{"formula": "In3Ga4As7", "sg": "Cm", "case": "neutral missing arsenic atom (v_As) (site 1 of 7), 42-atom cell, chemical potentials of the pure elements", "xc": "MACE-MPA-0+D3(BJ) (machine-learned potential)", "energy of formation [eV]": 1.46}
{"formula": "TaSi2", "sg": "P3_212", "case": "neutral interstitial nitrogen (N_i), supercell size: 27 atoms, chemical potential limit: Si-rich", "xc": "PET-MAD-S 1.6 (machine-learned potential)", "energy of formation [eV]": 1.45}
{"formula": "TaMoS2Se2", "sg": "R3m", "case": "neutral missing selenium atom (v_Se) (next to 3 Ta), 24-atom cell, chemical potentials of the pure elements", "xc": "r2SCAN+D3(BJ)", "energy of formation [eV]": 2.40}
{"formula": "WMoS2Se2", "sg": "P3m1", "case": "neutral sulfur-on-selenium antisite (S_Se) (site 3 of 4), 36-atom cell, chemical potentials of the pure elements", "xc": "r2SCAN+rVV10", "energy of formation [eV]": -0.61}
{"formula": "GaAl2Sb3", "sg": "P3m1", "case": "neutral Sb-on-Al antisite (site 4 of 4), 36-atom cell, from the pure elements", "xc": "r²SCAN", "remark": "doubtful", "energy of formation [eV]": 1.96}
{"formula": "ZrSnS4", "sg": "P-3m1", "case": "neutral missing sulfur atom (v_S) (next to 3 Zr), 24-atom cell, chemical potentials of the pure elements", "xc": "LDA", "remark": "doubtful", "energy of formation [eV]": 3.93}
{"formula": "TaSnSe4", "sg": "P-3m1", "case": "neutral missing selenium atom (v_Se) (next to 3 Ta), 24-atom cell, chemical potentials of the pure elements", "xc": "r2SCAN+D3(BJ)", "energy of formation [eV]": 2.36}
{"formula": "Ti2CoNi3Si6", "sg": "Amm2", "case": "neutral Ni-on-Si antisite (next to 2 Co, 2 Ni, 4 Si and 2 Ti), 24-atom cell, from the pure elements", "xc": "LDA", "remark": "doubtful: it includes the strain energy of another functional's geometry", "energy of formation [eV]": 1.35}
{"formula": "CuAu-ordered Ga2PAs", "sg": "P-4m2", "case": "neutral P vacancy, 32-atom cell, from the pure elements", "xc": "r²SCAN", "energy of formation [eV]": 4.03}
{"formula": "Cd3Hg2Se2Te3", "sg": "Cm", "case": "neutral Se vacancy (next to 1 Cd and 3 Hg), 30-atom cell, from the pure elements", "xc": "PBE+D3(BJ)", "remark": "doubtful: it includes the strain energy of another functional's geometry", "energy of formation [eV]": 1.34}
{"formula": "MoSeTe", "sg": "P63mc", "case": "neutral Te vacancy, 24-atom cell, from the pure elements", "xc": "rev-vdW-DF2", "energy of formation [eV]": 2.51}
{"formula": "M'-type YTaO4", "case": "neutral missing tantalum atom (v_Ta), 24-atom cell, chemical potentials of the pure elements", "xc": "GGA-PBEsol", "remark": "doubtful", "energy of formation [eV]": 18.50}
{"formula": "Ta2Nb3N5", "sg": "P-6m2", "case": "neutral Nb vacancy (site 1 of 2), 40-atom cell, from the pure elements", "xc": "r²SCAN", "energy of formation [eV]": 3.97}
{"formula": "Pt2Si", "sg": "I4/mmm", "case": "neutral Pt-on-Si antisite, 24-atom cell, Pt-rich", "xc": "PET-OMat-S (machine-learned potential)", "energy of formation [eV]": 0.96}
{"formula": "In2Ga2As3Sb", "sg": "P1", "case": "neutral antimony-on-arsenic antisite (Sb_As) (site 2 of 3), 32-atom cell, chemical potentials of the pure elements", "xc": "r²SCAN", "remark": "doubtful: it includes the strain energy of another functional's geometry", "energy of formation [eV]": 0.30}
{"formula": "Ti2SSe3", "sg": "P3m1", "case": "neutral Se vacancy (site 2 of 3), 24-atom cell, from the pure elements", "xc": "LDA", "energy of formation [eV]": 2.85}
{"formula": "HfWN2", "sg": "P-6m2", "case": "neutral nitrogen self-interstitial (N_i), 36-atom cell, chemical potentials of the pure elements", "xc": "r²SCAN", "energy of formation [eV]": 2.92}
{"formula": "KIr4O8", "sg": "I4/m", "case": "neutral interstitial boron (B_i), 26-atom cell, chemical potentials of the pure elements", "xc": "MACE-MPA-0 (machine-learned potential)", "energy of formation [eV]": 0.04}
{"formula": "In2AlN3", "sg": "P3m1", "case": "neutral missing indium atom (v_In) (site 1 of 2), 24-atom cell, chemical potentials of the pure elements", "xc": "PET-OMat-S (machine-learned potential)", "energy of formation [eV]": 6.01}
{"formula": "rock-salt SnSe", "sg": "Fm-3m", "case": "neutral selenium-on-tin antisite (Se_Sn), supercell size: 32 atoms, chemical potential limit: Se-rich", "xc": "GGA-PBEsol", "remark": "doubtful", "energy of formation [eV]": 0.86}
{"formula": "Ni2CuAl3", "sg": "P4mm", "case": "neutral copper-on-aluminum antisite (Cu_Al) (next to 8 Al, 1 Cu and 5 Ni), 24-atom cell, chemical potentials of the pure elements", "xc": "r²SCAN", "remark": "doubtful: it includes the strain energy of another functional's geometry", "energy of formation [eV]": 0.75}
{"formula": "SnSi3Ge4", "sg": "P3m1", "case": "neutral Si interstitial, 32-atom cell, from the pure elements", "xc": "LDA", "energy of formation [eV]": 1.68}
{"formula": "Cd3Zn3Se2Te4", "sg": "P3m1", "case": "neutral tellurium self-interstitial (Te_i), 36-atom cell, chemical potentials of the pure elements", "xc": "GGA-PBEsol", "energy of formation [eV]": 1.40}
{"formula": "TiS3", "case": "neutral missing sulfur atom (v_S) (3-fold site) in a sheet, supercell size: 32 atoms, chemical potential limit: S-rich", "xc": "LDA", "energy of formation [eV]": 0.69}
{"formula": "Sr3CaSi8", "sg": "R32", "case": "neutral missing silicon atom (v_Si) (site 2 of 2), 24-atom cell, chemical potentials of the pure elements", "xc": "BLYP", "remark": "doubtful: it includes the strain energy of another functional's geometry", "energy of formation [eV]": 0.46}
{"formula": "Bi2O2Se", "sg": "I4/mmm", "case": "neutral Se-on-Bi antisite, 25-atom cell, from the pure elements", "xc": "SevenNet-l3i5 (machine-learned potential)", "energy of formation [eV]": 2.77}
{"formula": "MgZn3O4", "sg": "P3m1", "case": "neutral magnesium self-interstitial (Mg_i), (0001) biaxial strain ε = -2%, 32-atom cell, relative to the pure elements", "xc": "GGA-PBE", "remark": "doubtful: it includes the strain energy of another functional's geometry", "energy of formation [eV]": 1.81}
{"formula": "SiGe", "sg": "I-4m2", "case": "neutral missing silicon atom (v_Si) (next to 2 Ge and 2 Si), supercell size: 30 atoms, chemical potential limit: Si-rich", "xc": "r²SCAN", "energy of formation [eV]": 3.55}
{"formula": "In3GaSe2S2", "sg": "R3m", "case": "neutral missing indium atom (v_In) (next to 1 Ga and 3 S), 32-atom cell, chemical potentials of the pure elements", "xc": "SevenNet-l3i5+D3(BJ) (machine-learned potential)", "energy of formation [eV]": 3.06}
{"formula": "In3GaO6", "sg": "R3", "case": "neutral missing indium atom (v_In) (site 1 of 3), 40-atom cell, chemical potentials of the pure elements", "xc": "SevenNet-l3i5 (machine-learned potential)", "energy of formation [eV]": 7.47}
{"formula": "In2AlAs2Sb", "sg": "P3m1", "case": "neutral Sb vacancy, 24-atom cell, from the pure elements", "xc": "LDA", "remark": "doubtful: it includes the strain energy of another functional's geometry", "energy of formation [eV]": 2.13}
{"formula": "hcp Li", "case": "neutral single vacancy (v_Li), 48-atom cell, chemical potentials of the pure elements", "xc": "SevenNet-l3i5 (machine-learned potential)", "energy of formation [eV]": 0.52, "measured": "Li (Im-3m): vacancy formation energy 0.48 eV (high end of differing experimental values)"}